Computed values

At the r2SCAN level, AlHF2 [C2/c, monoclinic] shows a mean distance from H to its 2 nearest neighbours of 1.675 Å and a mean distance from F to its 2 nearest neighbours of 1.808 Å.